First-principles data

Compound  Symmetry  System  Method  Remark  Result
LiTaO₃ (lithium metatantalate)  Cmcm  substitutional molybdenum on the tantalum site (Mo_Ta), 1-in-6 replacement  DFT (PBEsol)  -  total spin magnetic moment of the cell 1 μB
Hf₂FeIr₂CuGa₂  P4̄m2  neutral iridium vacancy (V_Ir) (site 1 of 2), 32-atom supercell, referenced to the pure elements  DFT (PBEsol)  -  ΔE_f 1.52 eV
CaPdIn₆  P4/mmm  -  DFT (PBEsol)  -  V/N 24.8 Å³/atom
PtOF2  -  sheet  DFT (PBEsol)  -  IP 8.83 eV
FePt₂  I4₁/amd  -  DFT (PBEsol)  -  formation energy from the elements -0.19 eV atom⁻¹
MoCo5  P-62m  (10-10) surface, 15.1 Å film  vdW-DF2  -  DOS within ~0.2 eV of E_F 1.336 states/eV per atom; degree of spin polarisation around E_F -32.66 %; largest local magnetic moment (spin contribution) 1.393 μB
V₂HfTa₂C₅  R3m  substitutional nitrogen on the carbon site (N_C) (next to 3 Hf and 3 Ta), 1-in-20 replacement  DFT (r2SCAN)  -  substitutional energy -1.28 eV
Ba₄BiTeO  Cmcm  neutral tellurium vacancy (V_Te), 28-atom supercell, referenced to the pure elements  DFT (PBEsol)  doubtful: it relaxed to a cell whose proportions differ from the given one's by over 8%  ΔE_f 4.11 eV
Sr2Bi2O5  Pnma  Ge substituting for Bi (site 1 of 2), 1 in 8  AM05  -  total spin magnetic moment of the cell 1 μB; largest local magnetic moment (spin contribution) 0.250 μB
pyrite-type ruthenia  -  substitutional iridium on the ruthenium site (Ir_Ru), 1-in-8 replacement  r2SCAN+SOC  -  DOS within ~0.4 eV of E_F 0.460 states/eV per atom
MgGaVS3Se  Cm  -  hybrid DFT (HSE06)  -  magnetization M 0.29 Bohr magnetons per atom
CuAgZnBr4  P222  -  PET-OMat-S+D3(BJ) (machine-learned potential)  -  G_VRH 3.65 GPa; isotropic Young's modulus in the Voigt–Reuss–Hill (VRH) scheme 10.40 GPa; maximum zone-centre vibrational frequency of the computational cell 208.7 cm-1; enthalpy of mixing ΔH_mix from the P4̄2m end members Cu₂ZnBr₄ and Ag₂ZnBr₄ 5.768 meV per atom; ν_VRH 0.427; longitudinal sound velocity v_l (polycrystalline) 2.414 km/s
SrIr₄Ga₂Ge₄  I4̄2m  -  OFR2  doubtful: it includes the strain energy of another functional's geometry  formation energy from the elements -0.54 eV atom⁻¹
KCuTe  P6₃/mmc  substitutional cadmium on the copper site (Cd_Cu), 1-in-8 replacement  BEEF-vdW  doubtful: the moment doesn't fit the electron count, so bands are partly filled on this k-mesh  total spin magnetic moment of the cell 0.555 μB; largest local magnetic moment (spin contribution) 0.061 μB
CaYCu2Ge2  P-3m1  neutral Cu vacancy, 24-atom cell  hybrid DFT (HSE06)  -  DOS within ~0.4 eV of E_F 0.356 states/eV per atom
LiZrPdAl  F-43m  Na substituting for Li, 1 in 8  DD-RSH-CAM  -  calculated widest DOS gap near the Fermi level E_F 0.818 eV; calculated energy of the lowest unoccupied state relative to the highest occupied state 0.818 eV